Calculated properties

| formula | symmetry | case | functional | remark | result |
|---|---|---|---|---|---|
| Ta8Zn | I4/mmm, #139 | (110) surface, d_slab = 13.6 Å | vdW-DF2 | - | density of states within about 0.2 eV of the Fermi level 0.980 states/eV per atom |
| LaTaGe | P4/nmm, #129 | (100) surface, d_slab = 4.0 Å | r2SCAN meta-GGA | - | density of states within about 0.2 eV of the Fermi level 0.925 states/eV per atom |
| CuAu2Te4 | C2/m | - | DFT (PBEsol) | - | density of states within about 0.2 eV of the Fermi level 0.462 states/eV per atom; shear modulus (Hill average) 21.70 GPa; Young's modulus (Hill average) 59.89 GPa; Poisson's ratio (Hill average) 0.380; longitudinal speed of sound in a polycrystal 3.390 km/s; transverse speed of sound in a polycrystal 1.492 km/s |
| Pd4Cu5 | I4/mmm, #139 | - | HSE06 hybrid DFT | - | density of states within about 0.2 eV of the Fermi level 0.258 states/eV per atom |
| Au4Ag3 | Immm, #71 | (001) surface, d_slab = 10.0 Å | r2SCAN meta-GGA | - | density of states within about 0.2 eV of the Fermi level 0.265 states/eV per atom |
| NbInS2 | P-6m2, #187 | (11-20) surface, d_slab = 6.6 Å | HSE12s | - | density of states within about 0.2 eV of the Fermi level 0.280 states/eV per atom |
| Ba2Cu4Zn5 | C2/m, #12 | (100) surface, d_slab = 10.2 Å | r2SCAN meta-GGA | - | density of states within about 0.2 eV of the Fermi level 0.428 states/eV per atom |
| HfZr4C4N | I4/mmm, #139 | (001) surface, d_slab = 11.6 Å | DFT (PBEsol) | - | density of states within about 0.2 eV of the Fermi level 0.189 states/eV per atom |
| IrIn2 | I4/mcm, #140 | (100) surface, d_slab = 12.8 Å | DFT (PBEsol) | - | density of states within about 0.2 eV of the Fermi level 0.547 states/eV per atom |
| TiTaWAl | - | (110) film, about 12 Å thick | WC | - | density of states within about 0.2 eV of the Fermi level 0.778 states/eV per atom |
| MgZrZn2 | Fm-3m, #225 | - | DFT-LDA | - | density of states within about 0.2 eV of the Fermi level 0.327 states/eV per atom; mean Fermi velocity 5.355 10⁵ m/s |
| Ir2PdSi2 | P4/mbm, #127 | (100) surface, d_slab = 7.0 Å | mBEEF | - | density of states within about 0.2 eV of the Fermi level 0.482 states/eV per atom |
| Au6Ag2Ge | Cmmm, #65 | - | r2SCAN meta-GGA | - | density of states within about 0.2 eV of the Fermi level 0.314 states/eV per atom |
| AuAg4 | I4/mmm, #139 | (110) surface, d_slab = 4.1 Å | r2SCAN meta-GGA | - | density of states within about 0.2 eV of the Fermi level 0.338 states/eV per atom |
| ZrIrGa2 | Cmcm, #63 | (001) surface, d_slab = 12.8 Å | r2SCAN meta-GGA | doubtful | density of states within about 0.2 eV of the Fermi level 0.276 states/eV per atom |
| Sr2O5I | C2, #5 | - | BEEF-vdW | - | density of states within about 0.2 eV of the Fermi level 0.447 states/eV per atom |
| Zr4AgZn | P4/mmm | - | DFT-LDA | - | density of states within about 0.2 eV of the Fermi level 0.863 states/eV per atom |
| Ag3Ga2 | - | thin (0001)-oriented layer, ~11 Å thick, outermost Ga replaced by Sn | TM | doubtful: the cells may differ in a second way, such as a distortion that only some of them made, so their differences needn't come from the stated change | density of states within about 0.2 eV of the Fermi level 0.362 states/eV per atom |
| LaAg2Sn2 | I4/mmm, #139 | (100) surface, d_slab = 6.8 Å | HSE06 hybrid DFT | doubtful | density of states within about 0.2 eV of the Fermi level 0.379 states/eV per atom |
| Ti4CoAl3 | Cm, #8 | - | rev-vdW-DF2 | - | density of states within about 0.2 eV of the Fermi level 0.991 states/eV per atom |
| Ru4Ni3 | C2/m, #12 | - | HLE17 | - | density of states within about 0.2 eV of the Fermi level 1.173 states/eV per atom |
| LaRu2Sb2 | - | thin (101)-oriented layer, about 8 Å thick, orientation given in the ordered crystal's axes, with bismuth in place of the outermost antimony | optB86b-vdW | - | density of states within about 0.2 eV of the Fermi level 0.750 states/eV per atom |
| Mn3B2 | P4/mbm | (101) surface, 7.7 Å film | r2SCAN meta-GGA | - | density of states within about 0.2 eV of the Fermi level 0.637 states/eV per atom; spin polarisation near the Fermi level 14.42 %; largest spin moment on one atom 3.532 μB |
| TaRu5Si4 | P4/mmm | (110) surface, 6.2 Å film | vdW-DF-C09 | - | density of states within about 0.2 eV of the Fermi level 0.487 states/eV per atom |